Computed values

When Sc2GaAl2N5 [R-3m] (cell parameters taken from Sc2InAl2N5) is calculated with PBEsol, the mean distance to the nearest neighbour is 2.160 Å and the mean distance from the Ga site to its 6 nearest neighbours is 2.183 Å.
We ran PBE on Ta2NbVO10 [Pm] (under biaxial strain of -1% in the (100) plane) and found that its mean electron effective mass is 2.09 electron masses.
We ran LDA on AgMgBO3 [P6_3/mmc] and found that its volume is 10.1 Å³ per atom.
When Mn2SSe [P3m1] (under biaxial strain of +1.6% in the (10-10) plane) is calculated with PBEsol (remark: not the ground state), the mean Fermi velocity is 1.697 10⁵ m/s, the largest spin moment on one atom is 4.229 μB, the energy relative to the unstrained cell is 1.837 meV/atom and the mean in-plane stress, positive in tension is 0.999 GPa.
When BaGaGeH [P3m1] is calculated with r²SCAN, the theoretical band gap is 0.50 eV.
When TiTaAl4 [Amm2] is calculated with vdW-DF-C09, the density of states within about 0.2 eV of the Fermi level is 0.412 states/eV per atom.
We ran PBE on a sheet of In2Te3 (+1% biaxial strain in its plane) and found that its density of states within about 0.2 eV of the Fermi level is 0.383 states/eV per atom.
We ran vdW-DF-cx on MgCdSSe [P3m1] (+2.4% biaxial strain in the (10-10) plane) and found that its volume is 26.8 Å³ per atom.
We ran PBE on NbWTi2O8 [P2/m] and found that its formation energy is -2.73 eV per atom.
We ran PBEsol on Si2CGe [P3m1] (under biaxial strain of +1% in the (0001) plane) and found that its density of states within about 0.4 eV of the Fermi level is 0.219 states/eV per atom, its energy relative to the unstrained cell is 1.254 meV/atom and its mean in-plane stress, positive in tension is 1.393 GPa.
When WSTe [P-6m2] (ε = +3% along [1-100], all other strain components zero) is calculated with PBE+D3(BJ), the energy relative to the unstrained cell is 9.235 meV/atom and the uniaxial stress, positive in tension is 4.964 GPa.
We ran PET-OMAD-S (machine-learned potential) on Cs4WTeO6 [P3] (shear strain of +2.25% between the [1-100] and [11-20] directions) and found that its energy relative to the unstrained cell is 0.041 meV/atom and its shear stress is 0.125 GPa.